DFT results

The reaction Hf* + 4 F* + CH3COOH(g) → Hf vacancy + HfF3(CH3COO)(g) + HF(g) at a top Hf atom (originally bonded to already come out onto the surface, 6.3 Å from its site, and has 6 F) on F-covered monoclinic HfO2(-111), 18.3 F atoms/nm² (in a rebuilt form of the surface, 1.31 nm² cell) was studied in RPBE//r2SCAN+rVV10 (remark: r2SCAN+rVV10 missed its lab check on which materials etch; the surface has many rebuilt forms, and lower ones may exist; the surface is metastable, as it has a lower form), where its ΔE_overall per atom removed equals 1.34 eV.
The reaction Ga* + 3 F* + Hacac(g) → Ga vacancy + GaF2(acac)(g) + HF(g) at a top Ga atom (originally bonded to 5 F) on amorphous-phase GaF3 (1.39 nm² cell) was studied in r2SCAN+rVV10 (remark: this method missed its lab check on which materials etch; one site of one small amorphous model), where its ΔE_overall per atom removed equals 2.01 eV.
The etch reaction HfF4(s) + 3 H2(g) → HfH3F(g) + 3 HF(g) of HfF4(s) in C2/c was studied in RPBE//r2SCAN+rVV10 (remark: only r2SCAN+rVV10 has a lab check's verdict), where its ΔE_overall per atom removed equals 6.97 eV.
Within RPBE//r2SCAN+rVV10, the reaction Al* + 3 F* + 2 HBr(g) → Al vacancy + AlFBr2(g) + 2 HF(g) at a top Al atom (originally bonded to 3 O and 3 F) on fluorinated α-Al2O3(0001), with 15.3 F per nm² (1.37 nm² cell) (remark: r2SCAN+rVV10 missed its lab check on which materials etch) is found to have a ΔE_overall per atom removed of 2.84 eV.
The reaction Al* + 3 F* + 2 SiH4(g) → Al vacancy + AlH2F(g) + 2 SiH3F(g) at a top Al atom (originally bonded to 5 F) on α-AlF3(11-20) (1.39 nm² cell) was studied in HSE06-D3(BJ)//r2SCAN+rVV10 (remark: r2SCAN+rVV10 missed its lab check on which materials etch), where its ΔE_overall per atom removed equals 5.02 eV.
The reaction Zr* + 4 F* + Sn(acac)2(g) → Zr vacancy + ZrF3(acac)(g) + SnF(acac)(g) at a top Zr atom (originally bonded to 6 F) on (-111) surface of β-ZrF4 (1.80 nm² cell) was studied in ωB97M-V//r2SCAN+rVV10 (remark: r2SCAN+rVV10 missed its lab check on which materials etch), where its ΔE_overall per atom removed equals 2.29 eV.
Within rev-vdW-DF2//r2SCAN+rVV10, the reaction Hf* + 4 F* + CH4(g) → Hf vacancy + HfF3(CH3)(g) + HF(g) at a top Hf atom (originally bonded to 6 F) on amorphous-phase HfF4 (1.39 nm² cell) (remark: r2SCAN+rVV10 missed its lab check on which materials etch; one site of one small amorphous model) is found to have a ΔE_overall per atom removed of 4.43 eV.